crystal, space group, theory, remark, calculated electronic band gap [eV]
K3LiPr4Pd24O32, Imm2, HSE06, 4f levels left out, 0.38